Task: estimate the transition-state theory on r2SCAN+rVV10 result for the reaction O-H* + Hf(MeCp)2Me2 → O-Hf(MeCp)2Me* + CH4 (Hf(MeCp)2Me2 = dimethylbis(methylcyclopentadienyl)hafnium) at a full inhibitor layer of bis(dimethylamino)dimethylsilane (bound by SiMe2(NMe2)2 + H* → SiC4H12N* + C2H7N; 2.1 per nm²) on non-crystalline SiO2 with 4.1 surface OH groups per square nanometer (at a gas pressure of 10 Pa, in a 1.45 nm² simulation cell) (remark: not checked against measurements; one patch of a glass that a learned potential made; the slab has a lower form; with estimated vibrations).
Answer: Arrhenius activation energy E_a with the adsorbed state as initial state, T = 250 °C 1.51 eV, log₁₀ of the Arrhenius prefactor for the surface reaction starting from the adsorbed state, in s⁻¹, at 250 °C 11.5, log10 of the first-order rate constant for reaction of the adsorbed species, in s⁻¹, at 250 °C -3.1, base-10 logarithm of the reverse rate coefficient in s⁻¹ at 250 °C -5.8 and log10 of the reaction probability at 250 °C -14.1

Q: What does transition-state theory on HSE06-D3(BJ)//r2SCAN+rVV10 give for the reaction O-[C3H9Si]* + MoO2Cl2 → O-MoO2Cl* + [C3H9Si]Cl at a full inhibitor layer of (dimethylamino)trimethylsilane (bound by SiMe3(NMe2) + H* → SiC3H9* + C2H7N; 3.0 per nm²) on hydroxylated m-ZrO2(-111) surface (4.5 bridging OH/nm²) (at a gas pressure of 10 Pa, in a 1.33 nm² simulation cell) (remark: not checked against measurements; from a constrained structure, not a true saddle; the top may be a constrained point on the way into the layer; with estimated vibrations)?
A: The Arrhenius activation energy E_a with the adsorbed state as initial state, T = 400 °C is 0.83 eV, the log10 of the first-order rate constant for reaction of the adsorbed species, in s⁻¹, at 400 °C is 4.8, the base-10 logarithm of the reverse rate coefficient in s⁻¹ at 400 °C is -0.3 and the log10 of the reaction probability at 400 °C is -9.7.

Q: What does transition-state theory on optB88-vdW//r2SCAN+rVV10 give for the reaction N-H* + BCl3 → N-BCl2* + HCl on amorphous Si2N2O slab bearing NH2 (1.7 nm⁻²), OH (3.4 nm⁻²) and NH (3.4 nm⁻²) (at a gas pressure of 10 Pa, in a 1.18 nm² simulation cell) (remark: r2SCAN+rVV10 missed its lab check on sticking probabilities; includes a surface proton's move; its edge-sharing tetrahedra may be unusually reactive; one patch of a glass that a learned potential made; the slab has a lower form; with estimated vibrations)?
A: The Arrhenius activation energy E_a with the adsorbed state as initial state, T = 250 °C is 0.70 eV and the log10 of the first-order rate constant for reaction of the adsorbed species, in s⁻¹, at 250 °C is 6.5.

Q: What does transition-state theory on rev-vdW-DF2//r2SCAN+rVV10 give for the reaction HfCp2Cl2 → C10H9Cl2Hf* + H* (by C-H scission; HfCp2Cl2 = dichlorobis(cyclopentadienyl)hafnium) on clean Pt(111) surface (at a gas pressure of 10 Pa, in a 1.07 nm² simulation cell) (remark: this method missed its lab check on sticking probabilities; a lower path may exist; a lower, reacted state exists; its electronic state is in doubt; with estimated vibrations)?
A: The Arrhenius activation energy E_a with the adsorbed state as initial state, T = 250 °C is 0.34 eV, the log10 of the first-order rate constant for reaction of the adsorbed species, in s⁻¹, at 250 °C is 9.0, the base-10 logarithm of the reverse rate coefficient in s⁻¹ at 250 °C is 6.8 and the log10 of the reaction probability at 250 °C is 0.0.

Task: estimate the transition-state theory on HSE06-D3(BJ)//r2SCAN+rVV10 result for the reaction pyridine → C5H4N* + H* (by C-H scission) on Cu2O(100) with 5.6 bridging OH per nm² (a model of copper's native oxide) (1.43 nm² cell, gas at 10 Pa) (remark: r2SCAN+rVV10 missed its lab check on sticking probabilities).
Answer: Arrhenius activation energy E_a with the adsorbed state as initial state, T = 250 °C 1.59 eV, log10 of the first-order rate constant for reaction of the adsorbed species, in s⁻¹, at 250 °C -2.6, base-10 logarithm of the reverse rate coefficient in s⁻¹ at 250 °C 1.3 and log10 of the forward rate per site in s⁻¹ at 250 °C, ignoring the reverse reaction -7.8

Q: What does transition-state theory on optB88-vdW//r2SCAN+rVV10 give for the reaction MoCp2H2 → MoH(C5H5)2* + H* (MoCp2H2 = bis(cyclopentadienyl)dihydridomolybdenum) at a full inhibitor layer of butanethiol (bound by BuSH → C4H9* + S* + ½ H2; 2.7 per nm²) on clean W(110) surface (at a gas pressure of 10 Pa, in a 1.48 nm² simulation cell) (remark: not checked against measurements; a spectator ligand has slipped on or left its metal; an unconfirmed saddle; the inhibitors move aside, over an unknown barrier; the top may be a constrained point on the way into the layer; with estimated vibrations)?
A: The Arrhenius activation energy E_a with the adsorbed state as initial state, T = 250 °C is 0.47 eV, the log10 of the first-order rate constant for reaction of the adsorbed species, in s⁻¹, at 250 °C is 7.7, the base-10 logarithm of the reverse rate coefficient in s⁻¹ at 250 °C is 7.3 and the log10 of the reaction probability at 250 °C is -2.4.

Task: estimate the transition-state theory on rev-vdW-DF2//r2SCAN+rVV10 result for the reaction N-H* + Ru(EtCp)2 → N-Ru(EtCp)* + EtCpH (Ru(EtCp)2 = bis(ethylcyclopentadienyl)ruthenium) at a full inhibitor layer of trichloro(propyl)silane (bound by Si(nPr)Cl3 + H* → SiC3H7Cl2* + HCl; 2.6 per nm²), less one molecule per cell, on amorphous Si3N4 surface with 4.3 NH2 nm⁻² and 4.3 NH nm⁻² (at a gas pressure of 10 Pa, in a 1.16 nm² simulation cell) (remark: not checked against measurements; its edge-sharing tetrahedra may be unusually reactive; one patch of a glass that a learned potential made; the slab has a lower form; with estimated vibrations).
Answer: Arrhenius activation energy E_a with the adsorbed state as initial state, T = 250 °C 3.59 eV, log10 of the first-order rate constant for reaction of the adsorbed species, in s⁻¹, at 250 °C -21.6, base-10 logarithm of the reverse rate coefficient in s⁻¹ at 250 °C 6.4 and log10 of the reaction probability at 250 °C -34.5

Q: What does transition-state theory on rev-vdW-DF2//r2SCAN+rVV10 give for the reaction Hf(NMe2)4 → C8H23HfN4* + H* (by C-H scission; Hf(NMe2)4 = tetrakis(dimethylamido)hafnium) at a full inhibitor layer of 3-hexyne (bound by hexyne → C6H9* + ½ H2; 3.3 per nm²) on clean Mo(110) surface (at a gas pressure of 10 Pa, in a 1.54 nm² simulation cell) (remark: not checked against measurements; with estimated vibrations)?
A: The Arrhenius activation energy E_a with the adsorbed state as initial state, T = 250 °C is 2.21 eV, the log10 of the first-order rate constant for reaction of the adsorbed species, in s⁻¹, at 250 °C is -12.2 and the log10 of the reaction probability at 250 °C is -26.3.

Task: estimate the transition-state theory on optB88-vdW//r2SCAN+rVV10 result for the reaction C6H6N* + H2O → aniline + OH* at a full inhibitor layer of aniline (bound by aniline → C6H6N* + ½ H2; 4.5 per nm²) on bare TiN(100) slab (at a gas pressure of 10 Pa, in a 1.78 nm² simulation cell) (remark: r2SCAN+rVV10 missed its lab check on layers' densities and losses).
Answer: Arrhenius activation energy E_a with the adsorbed state as initial state, T = 250 °C 0.08 eV, log10 of the first-order rate constant for reaction of the adsorbed species, in s⁻¹, at 250 °C 12.0, base-10 logarithm of the reverse rate coefficient in s⁻¹ at 250 °C 10.5, k_B T² d ln k_des/dT for the gaseous product at 250 °C 1.71 eV, log10 of the desorption rate constant of the gaseous product in s⁻¹ at 250 °C 2.2 and log10 of the reaction probability at 250 °C -2.9

Q: What does transition-state theory on optB88-vdW//r2SCAN+rVV10 give for the reaction Ru(tmm)(CO)3 → Ru(tmm)(CO)2* + CO (Ru(tmm)(CO)3 = tricarbonyl(trimethylenemethane)ruthenium) at a full inhibitor layer of (dimethylamino)trimethylsilane (bound by SiMe3(NMe2) + H* → SiC3H9* + C2H7N; 2.7 per nm²) on non-crystalline Al2O3 with 7.2 surface OH groups per square nanometer (at a gas pressure of 10 Pa, in a 1.11 nm² simulation cell) (remark: not checked against measurements; a higher saddle may lie on the way; from a constrained structure, not a true saddle; one patch of a glass that a learned potential made; the slab has a lower form; with estimated vibrations)?
A: The Arrhenius activation energy E_a with the adsorbed state as initial state, T = 250 °C is 3.26 eV, the log10 of the first-order rate constant for reaction of the adsorbed species, in s⁻¹, at 250 °C is -18.1 and the log10 of the reaction probability at 250 °C is -28.4.

Q: What does transition-state theory on optB88-vdW//r2SCAN+rVV10 give for the reaction RuO4 → RuO3* + O* at a full inhibitor layer of acetic acid (bound by AcOH → C2H3O2* + ½ H2; 7.6 per nm²), less one molecule per cell, on clean Ru(0001) surface (at a gas pressure of 10 Pa, in a 1.57 nm² simulation cell) (remark: not checked against measurements; its electronic state is in doubt; with estimated vibrations)?
A: The Arrhenius activation energy E_a with the adsorbed state as initial state, T = 250 °C is 0.77 eV, the log10 of the first-order rate constant for reaction of the adsorbed species, in s⁻¹, at 250 °C is 5.7 and the log10 of the forward rate per site in s⁻¹ at 250 °C, ignoring the reverse reaction is 4.2.

Q: What does transition-state theory on HSE06-D3(BJ)//r2SCAN+rVV10 give for the reaction [C5H7O2]* + HfCp2Cl2 → Cl* + [C5H7O2]Hf(C5H5)2Cl* (HfCp2Cl2 = dichlorobis(cyclopentadienyl)hafnium) at a full inhibitor layer of acetylacetone (enol) (bound by Hacac + OH* → C5H7O2* + H2O; 3.3 per nm²), less one molecule per cell, on amorphous HfO2 with 6.7 OH per nm² (1.19 nm² cell, gas at 10 Pa) (remark: not checked against measurements; one patch of a glass that a learned potential made; with estimated vibrations)?
A: The Arrhenius activation energy E_a with the adsorbed state as initial state, T = 250 °C is 1.04 eV, the log10 of the first-order rate constant for reaction of the adsorbed species, in s⁻¹, at 250 °C is 3.4, the base-10 logarithm of the reverse rate coefficient in s⁻¹ at 250 °C is 7.9 and the log10 of the forward rate per site in s⁻¹ at 250 °C, ignoring the reverse reaction is -3.9.

Task: estimate the transition-state theory on optB88-vdW//r2SCAN+rVV10 result for the reaction [C4H9S]* + TaCl5 → Cl* + [C4H9S]TaCl4 at a full inhibitor layer of butanethiol (bound by BuSH → C4H9S* + ½ H2; 6.1 per nm²) on clean Cu(111) surface (at a gas pressure of 10 Pa, in a 1.48 nm² simulation cell) (remark: not checked against measurements; from a constrained structure, not a true saddle; the top may be a constrained point on the way into the layer; with estimated vibrations).
Answer: Arrhenius activation energy E_a with the adsorbed state as initial state, T = 400 °C 4.67 eV, log10 of the first-order rate constant for reaction of the adsorbed species, in s⁻¹, at 400 °C -22.2 and log10 of the reaction probability at 400 °C -35.0

Task: estimate the transition-state theory on optB88-vdW//r2SCAN+rVV10 result for the reaction HfCl4 → HfCl3* + Cl* at a full inhibitor layer of butanethiol (bound by BuSH → C4H9S* + H*; 2.5 per nm²) on bare TiC(100) slab (at a gas pressure of 10 Pa, in a 1.21 nm² simulation cell) (remark: not checked against measurements; an unconfirmed saddle; with estimated vibrations).
Answer: Arrhenius activation energy E_a with the adsorbed state as initial state, T = 250 °C 0.93 eV, log10 of the first-order rate constant for reaction of the adsorbed species, in s⁻¹, at 250 °C 4.2, base-10 logarithm of the reverse rate coefficient in s⁻¹ at 250 °C 10.1 and log10 of the forward rate per site in s⁻¹ at 250 °C, ignoring the reverse reaction 3.8

Task: estimate the transition-state theory on r2SCAN+rVV10 result for the reaction O-H* + Hf(NO3)4 → O-Hf(NO3)3* + HNO3 on amorphous MoO3 with an OH density of 4.1 nm⁻², as a model of native Mo oxide (at a gas pressure of 10 Pa, in a 1.46 nm² simulation cell) (remark: this method missed its lab check on sticking probabilities; one patch of a glass that a learned potential made).
Answer: Arrhenius activation energy E_a with the adsorbed state as initial state, T = 250 °C 0.47 eV, log₁₀ of the Arrhenius prefactor for the surface reaction starting from the adsorbed state, in s⁻¹, at 250 °C 14.1, log10 of the first-order rate constant for reaction of the adsorbed species, in s⁻¹, at 250 °C 9.6 and log10 of the reaction probability at 250 °C -0.1

Q: What does transition-state theory on r2SCAN+rVV10 give for the reaction Hf(NMe2)4 → C8H23HfN4* + H* (by C-H scission; Hf(NMe2)4 = tetrakis(dimethylamido)hafnium) at a full inhibitor layer of 3-hexyne (bound by hexyne → C6H9* + ½ H2; 3.4 per nm²), less one molecule per cell, on bare Co(0001) (1.47 nm² cell, gas at 10 Pa) (remark: not checked against measurements; with estimated vibrations)?
A: The Arrhenius activation energy E_a with the adsorbed state as initial state, T = 250 °C is 1.04 eV, the log₁₀ of the Arrhenius prefactor for the surface reaction starting from the adsorbed state, in s⁻¹, at 250 °C is 9.9, the log10 of the first-order rate constant for reaction of the adsorbed species, in s⁻¹, at 250 °C is -0.1, the base-10 logarithm of the reverse rate coefficient in s⁻¹ at 250 °C is 6.0 and the log10 of the reaction probability at 250 °C is -11.7.